First-principles data

With r2SCAN with spin–orbit coupling, we obtain for tetragonal AgBO2 [#122] a SOC-induced valence-band spin splitting of 94 meV and a spin splitting of the conduction band of 0.00 meV.

With HSE, we obtain for monoclinic PtF5 [#15] a computed minimum direct band gap of 2.00 eV.

With r²SCAN, we obtain for LaRhTl [P-62m] a Tl 6s orbital occupancy per atom of 1.3, an occupied Tl 6s band center relative to the Fermi level of -6.92 eV, a Tl 6p orbital occupancy per atom of 1.8 and an occupied Tl 6p band center relative to the Fermi level of -2.18 eV.

With r2SCAN+U, we obtain for tetragonal CrRhTiO6 [#102] a volume scaling exponent of the magnetic moment of 1.41 and a modulus of hydrostatic compression of 238 GPa.

With r²SCAN, we obtain for monoclinic Ba2YPuO6 [#12] an E_f of -3.37 eV/atom.

With r²SCAN, we obtain for tetragonal Ca2AgGa2 [#127] a Ca-site Vzz of 2.40 ×10²¹ V/m², a η of the EFG at Ca of 0.26, an unsigned quadrupole coupling constant (QCC) of Ca of 2.37 MHz, a highest nuclear quadrupole resonance frequency of calcium of 0.503 MHz, an Ag-site Vzz of 10.2 ×10²¹ V/m² and a η of the EFG at Ag of 0.00.

Calculations on tetragonal CrFe4Co [#123] with r²SCAN yield a mean atomic volume of 11.7 Å³ per atom.

Calculations on orthorhombic Ti6SiC4 [#63] with r²SCAN yield a Ti 3d orbital occupancy per atom of 2.8, an occupied Ti 3d band center relative to the Fermi level of -2.62 eV, a Si 3p orbital occupancy per atom of 3.1, an occupied Si 3p band center relative to the Fermi level of -2.96 eV, a C 2p orbital occupancy per atom of 3.4 and an occupied C 2p band center relative to the Fermi level of -3.24 eV.

With r2SCAN+rVV10, we obtain for monoclinic H2TeO4 [#14] an average electron effective mass of 0.59 m_0.

Calculations on monoclinic YMg3Pt [#11] with r²SCAN yield a 450 nm reflectance of 59 %, a 550 nm reflectance of 66 %, a 633 nm reflectance of 65 % and a 650 nm reflectance of 65 %.

Calculations on monoclinic KBPO4F [#9] with r²SCAN yield an avg. Bader charge (K) of 0.91 e, an avg. Bader charge (B) of 2.48 e, an avg. Bader charge (P) of 3.89 e, an avg. Bader charge (O) of -1.60 e and an avg. Bader charge (F) of -0.86 e.

Calculations on monoclinic FeSbSe [#14] with r²SCAN yield a bulk modulus divided by modulus of rigidity of 1.25, a longitudinal sound velocity of 5.54 km/s, a speed of sound (transverse waves) of 3.44 km/s, a vm of 3.80 km/s, a Debye characteristic temperature of 431 K and a κph,min of 1.0 W m-1 K-1.

Calculations on tetragonal LaIrGa2Al4 [#123] with r²SCAN yield an unscreened free-electron (Drude) plasma energy of 4.63 eV, a minimum unscreened plasma energy over polarizations of 4.00 eV, a ħω of the lowest plasmon of 14.87 eV, a −ε1/ε2 at 633 nm of 0.07, a percentage of solar radiation absorbed by an opaque slab of 41 % and a visible light transmission (VLT) through a 10 nm film of 28 %.

With r²SCAN, we obtain for trigonal Pd7Pt4Ag [#164] an E_f of -0.03 eV/atom.

With r2SCAN+U+rVV10, we obtain for trigonal TlCrGeCl6 [#149] an effective hole mass parallel to the ab plane of 2.9 m_0 and an effective hole mass along the crystallographic c axis of 2.4 m_0.

Calculations on C18H16Cl2N4O2S2 [P-1] with r2SCAN+rVV10 yield an E_f of -0.16 eV/atom.